Simulation summary

ωB97X-D3(BJ) predicts that gas-phase ligand exchange between InF3 and SiH2Cl2 to form InHF2 and SiHCl2F has a length of the newly formed In–H bond in the first product of 1.68 angstrom, a Mayer bond order (MBO) of the newly formed In–H bond in the first product of 0.96, a partial atomic charge (Hirshfeld) on In in product 1 of 0.80 e, a distance between the newly bonded Si and F atoms in the second product of 1.59 angstrom, a MBO of the newly formed Si–F bond in product 2 of 1.15 and a Hirshfeld atomic charge of Si in the second reaction product of 0.43 e.